{"compound": "Mn3Ge", "space_group": "P63/mmc", "system": "(10-11) surface, 6.0 Å film", "method": "DFT-r2SCAN", "remark": "doubtful", "vacuum work function [eV]": 3.95}
{"compound": "ordered Cd₀.₂₅Zn₀.₇₅Te (010) surface", "space_group": "Cm, No. 8", "system": "6.5 Å film", "method": "DFT-PBEsol", "E_vac − E_VBM [eV]": 5.22}
{"compound": "Cs₂PbCl₆", "space_group": "P3̄m1, No. 164", "method": "DFT-PBEsol", "softest optical mode frequency at q = 0 (negative if unstable) [1/cm]": 41.00, "direction-averaged optical dielectric constant": 3.442, "n∞ (orientational average)": 1.855}
{"compound": "Ti₂Ta₂Co₄Al₅Ni₃", "space_group": "Cm, No. 8", "method": "DFT-r2SCAN", "remark": "doubtful: it includes the strain energy of another functional's geometry", "alloy formation enthalpy from the Pmm2 parent compounds TiTaCo₂Al₄ and TiTaCo₂Ni₄ [meV atom⁻¹]": 105.3}
{"compound": "Ga4AlSb5", "space_group": "F222", "system": "Se substituting for Sb (site 3 of 3), 1 in 15", "method": "DFT-PBEsol", "remark": "doubtful", "substitution energy [eV]": -0.50}
{"compound": "Tl₂CdGeSe₄", "space_group": "I4̄2m, No. 121", "system": "neutral vacancy on the Tl sublattice, 32-atom cell, from the pure elements", "method": "DFT-PBEsol", "formation energy E_f [eV]": 1.10}
{"compound": "HfFe₄Ge₆", "space_group": "I4̄2m, No. 121", "method": "LAK", "remark": "doubtful: it includes the strain energy of another functional's geometry", "E_f [eV/atom]": 0.26}
{"compound": "Zr₅TiZn₆", "space_group": "Cmmm, No. 65", "system": "neutral vacancy on the Zn sublattice (next to 1 Ti, 6 Zn and 7 Zr), 36-atom cell, from the pure elements", "method": "r2SCAN+rVV10", "formation energy E_f [eV]": 1.99}